Calculated properties

r2SCAN with independent particles and HSE06's gap run on NaTaN2 (R-3m), gap: HSE06, wavelength: 589, thickness: 500 finished: difference in optical absorption threshold between polarizations = 0.30 eV, linear absorption coefficient at a wavelength of 589 nm = 0.00 per μm, photovoltaic efficiency limit for an absorber thickness of 500 nm = 4.0 %, ε∞ (IPA) = 7.28
r2SCAN+rVV10 run on SrLa3Te4 (No. 166) finished: V/N = 34.4 Å³/atom
r²SCAN run on SrGa4O7(111) slab (No. 15) finished: ionization energy = 5.79 eV
r2SCAN+rVV10 run on SrHfSiO5 (No. 15) finished: computed band gap Eg = 5.34 eV
r2SCAN+U run on Lu2MnTiO6 (P21/c) finished: phonon mean free path at 50% cumulative lattice thermal conductivity at room temperature (BTE, r2SCAN+U) = 12.6 nm, four-phonon contribution to the total scattering rate of heat-carrying phonons at room temperature (BTE, r2SCAN+U) = 18.0 %, normalised phonon thermal conductivity κph/κph,bulk at grain size d = 50 nm and T = 300 K (r2SCAN+U) = 75.6 %
r2SCAN+rVV10 run on InSbSe (No. 62) finished: shear elastic modulus = 18 GPa, E = 45 GPa
r2SCAN+rVV10 run on CdGa2GeAs4 (No. 121) finished: shear elastic modulus = 39 GPa, E = 98 GPa
r2SCAN+rVV10 run on Y3Ag4Ge4 (No. 71) finished: bulk elastic modulus = 99 GPa